First-principles data

compound & system & method & result \\
\hline
gas-phase HCl activation by RuCl4 through oxidative addition to yield RuHCl5 & - & ωB97X-D3(BJ) & Cl-H distance (reacting bond in the second reactant) 1.28 Å; Cl-H Mayer bond order (reacting bond in the second reactant) 0.99; Hirshfeld charge on the Cl in the second reactant -0.13 e \\
the transition state of the gas-phase oxidative addition Rh(hfac)(CO) + HCl → RhH(hfac)Cl(CO) & singlet path, step 1 of 2; hfac: hexafluoroacetylacetonate & ωB97X-D3(BJ) & Cl-H distance (bond that the reaction breaks) 1.34 Å; Cl-H Mayer bond order (bond that the reaction breaks) 0.81; Rh-Cl distance (bond that the reaction forms) 2.42 Å; Rh-Cl Mayer bond order (bond that the reaction forms) 0.52; Rh-H distance (bond that the reaction forms) 2.00 Å; Rh-H Mayer bond order (bond that the reaction forms) 0.18 \\